Relaxed structures from a DFT study of an O vacancy near the interface of orthorhombic HfO2(100) on amorphous SiO2

They can include metastable forms and reference structures, such as a clean host or a free molecule. Learned potentials proposed many of the starting structures, and made any amorphous part.

A reaction's end (HHf50O173Si37, charge +1), relaxed in HSE06:
261
Lattice="11.2608 0 0 0.0512 11.2991 0 0 0 25.829" pbc="T T T"
O 9.648 7.993 0.038
O 2.882 6.031 0.108
O 11.172 10.231 0.053
O 6.707 1.108 0.155
O 4.945 7.654 0.206
O 9.273 1.937 0.297
O 0.358 6.794 0.309
O 7.249 8.866 0.284
O 4.861 4.166 0.421
O 2.455 10.945 0.387
Hf 2.397 1.855 0.942
Hf 9.08 4.143 0.964
Hf 1.103 4.989 0.959
Hf 3.559 9.323 1.087
Hf 11.257 8.585 1.21
Hf 4.614 5.897 1.278
Hf 6.811 10.711 1.259
Hf 10.422 0.628 1.434
Hf 5.874 2.82 1.362
Hf 8.194 7.398 1.421
O 4.219 1.626 1.781
O 10.875 3.733 1.847
O 8.757 10.736 1.757
O 6.547 6.209 1.884
O 1.869 8.451 1.887
O 0.944 1.112 2.442
O 7.667 3.346 2.425
O 2.016 3.407 2.427
O 5.313 10.074 2.386
O 3.183 5.583 2.623
O 8.854 5.613 2.583
O 4.161 7.89 2.639
O 9.886 7.925 2.57
O 6.461 1.036 2.724
O 10.995 10.213 2.677
O 0.716 6.157 2.935
O 5.286 4.031 3.029
O 7.482 8.664 2.995
O 3.021 10.701 3.017
O 9.772 1.651 3.107
Hf 4.592 0.533 3.596
Hf 0.262 2.859 3.605
Hf 7.031 5.118 3.645
Hf 2.42 7.319 3.604
Hf 9.242 9.681 3.715
Hf 7.923 1.831 4.015
Hf 3.419 4.08 4
Hf 10.269 6.301 4.019
Hf 5.637 8.577 3.958
Hf 1.266 10.857 3.974
O 3.493 1.991 4.456
O 10.311 4.247 4.521
O 5.809 6.524 4.485
O 1.257 8.773 4.499
O 8.078 11.084 4.53
O 0.519 1.305 5.012
O 5.056 10.339 5.006
O 7.278 3.58 5.053
O 2.75 5.825 5.097
O 9.538 8.098 5.054
O 1.676 3.559 5.208
O 8.44 5.829 5.203
O 3.933 8.073 5.241
O 10.683 10.36 5.248
O 6.163 1.319 5.306
O 4.659 4.273 5.713
O 0.184 6.535 5.722
O 6.929 8.816 5.679
O 2.468 11.071 5.71
O 9.136 2.047 5.751
Hf 2.302 1.815 6.257
Hf 9.075 4.093 6.278
Hf 4.56 6.34 6.259
Hf 0.081 8.62 6.252
Hf 6.832 10.874 6.262
Hf 10.327 0.651 6.594
Hf 5.838 2.892 6.646
Hf 1.363 5.133 6.643
Hf 8.089 7.422 6.582
Hf 3.642 9.661 6.596
O 6.4 6.233 7.112
O 1.919 8.547 7.131
O 4.117 1.763 7.178
O 10.904 3.984 7.164
O 8.646 10.813 7.164
O 0.835 1.158 7.577
O 9.869 7.955 7.63
O 5.396 10.226 7.626
O 7.614 3.45 7.704
O 3.147 5.665 7.674
O 8.75 5.689 7.817
O 4.268 7.967 7.845
O 11.006 10.196 7.798
O 6.506 1.178 7.942
O 1.991 3.4 7.911
O 0.776 6.264 8.337
O 7.508 8.556 8.328
O 9.75 1.76 8.416
O 5.246 3.966 8.416
O 3.077 10.802 8.361
Hf 4.73 0.658 8.921
Hf 0.193 2.89 8.92
Hf 6.927 5.218 8.885
Hf 2.505 7.421 8.854
Hf 9.201 9.723 8.852
Hf 1.229 10.803 9.126
Hf 10.178 6.418 9.157
Hf 7.908 1.938 9.32
Hf 3.421 4.043 9.327
Hf 5.688 8.691 9.269
O 1.225 8.755 9.65
O 5.689 6.598 9.686
O 10.284 4.351 9.804
O 8.253 11.239 9.947
O 3.533 1.973 9.97
O 0.651 1.239 10.087
O 2.739 5.839 10.239
O 9.57 8.159 10.214
O 5.173 10.457 10.209
O 10.678 10.363 10.331
O 7.286 3.723 10.39
O 8.389 5.972 10.376
O 3.881 8.192 10.531
O 6.172 1.475 10.59
O 1.613 3.557 10.606
O 4.641 4.309 11.041
O 11.271 6.564 10.994
O 6.98 8.936 10.952
O 9.125 2.226 11.13
O 2.278 10.831 11.11
Hf 4.46 6.401 11.419
Hf 0.128 8.654 11.403
Hf 2.188 1.566 11.48
Hf 9.031 4.279 11.456
Hf 9.957 0.435 11.645
Hf 6.725 10.946 11.626
Hf 1.252 5.291 11.825
Hf 8.209 7.554 11.81
Hf 5.907 3.058 12.063
O 6.375 6.345 12.157
O 1.803 8.22 12.297
Hf 3.329 9.473 12.297
O 10.846 4.013 12.472
O 0.306 1.506 12.588
O 8.452 11.066 12.56
O 3.017 5.827 12.815
O 3.475 1.047 12.949
O 9.875 8.177 12.856
O 10.974 10.312 12.905
O 8.783 5.804 12.964
O 5.16 10.37 13.024
O 6.093 1.276 13.089
O 7.469 3.8 13.199
O 4.614 7.731 13.159
O 1.936 3.297 13.25
Si 0.323 2.906 13.362
O 7.289 8.254 13.534
O 4.586 3.452 13.578
Si 6.096 7.223 13.557
Si 4.795 0.521 13.727
O 0.815 5.844 13.769
Si 10.312 9.282 13.975
Si 7.795 5.156 14.085
O 2.705 9.864 14.179
Si 2.291 6.144 14.303
Si 3.207 3.545 14.357
O 6.484 6.006 14.611
O 11.033 2.747 14.824
O 0.289 8.734 14.842
O 9.154 9.604 15.067
O 2.929 4.917 15.156
O 2.518 7.453 15.202
Si 1.868 8.943 15.182
O 4.782 0.645 15.363
O 2.944 2.41 15.491
O 8.684 4.991 15.454
O 0.349 0.319 15.922
Si 11.04 1.801 16.115
Si 4.167 1.798 16.333
O 9.467 1.658 16.513
O 9.395 7.388 16.526
O 5.244 3.029 16.555
Si 9.402 5.813 16.634
Si 9.127 9.008 16.569
O 1.76 9.569 16.706
O 10.73 5.049 17.106
Si 0.51 10.505 17.122
O 0.546 2.654 17.268
O 7.687 9.234 17.331
O 10.357 9.707 17.355
O 7.639 3.215 17.632
O 3.707 1.373 17.837
H 8.178 4.418 17.798
Si 8.976 2.277 17.92
Si 6.032 3.518 17.855
O 8.465 5.42 18.019
Si 10.891 3.72 18.076
O 6.003 5.114 18.219
O 0.632 0.105 18.471
O 8.495 1.055 18.824
Si 7.015 8.955 18.799
O 5.587 2.633 19.105
Si 7.198 5.86 19.053
O 7.421 7.418 19.138
O 5.417 8.917 19.133
Si 4.239 1.753 19.333
O 0.301 4.154 19.458
O 1.085 6.715 19.621
O 0.916 9.329 19.788
O 7.637 10.046 19.8
Si 8.554 0.008 20.05
Si 0.379 10.819 19.952
O 4.658 0.413 20.092
O 10.076 10.758 20.271
O 3.305 2.58 20.369
Si 0.973 5.285 20.381
Si 1.546 8.034 20.45
O 3.146 8.228 20.388
O 7.409 5.128 20.451
Si 4.696 8.587 20.575
O 2.476 4.938 20.805
O 1.003 0.392 21.11
O 4.994 4.416 21.137
O 8.119 0.841 21.327
O 5.417 7.343 21.322
Si 3.507 3.863 21.378
Si 4.65 0.056 21.678
Si 6.489 4.582 21.695
O 0.103 5.447 21.728
O 4.91 9.769 21.656
O 0.892 7.925 21.929
O 7.101 3.168 22.121
O 3.264 0.418 22.355
Si 7.23 1.593 22.405
Si 1.689 0.639 22.544
O 5.792 0.876 22.465
Si 0.389 6.64 22.8
O 6.455 5.649 22.907
Si 5.519 6.981 22.91
O 3.344 3.671 22.978
O 1.388 2.125 23.106
O 4.081 6.755 23.579
O 10.318 6.797 23.68
O 6.24 8.176 23.749
O 1.232 10.874 23.658
O 8.059 1.456 23.779
O 1.616 6.327 23.775
Si 2.489 2.852 24.102
Si 2.828 7.006 24.62
O 3.302 1.754 24.93
O 2.675 8.522 25.139
Si 5.891 8.684 25.232
Si 1.149 11.072 25.244
Si 7.898 1.958 25.276
Si 10.143 6.456 25.27
O 1.858 3.591 25.456
O 10.638 4.816 25.515
O 7.411 3.454 25.629
O 5.218 10.11 25.594
O 0.584 1.241 25.747
O 8.599 5.909 25.816
